Simulation summary

When rhombohedral Li2NaInCl6 (R3) (-2.4% biaxial strain in (10-10), no Poisson relaxation) is calculated with r²SCAN+D3(BJ), the strain energy E_s is 5.742 meV atom⁻¹ and the average in-plane stress (tensile positive) is -1.894 GPa. When orthorhombic TaMoPd2 (Cmmm) is calculated with MS-B86bl, the average volume per atom is 15.4 Å³ per atom.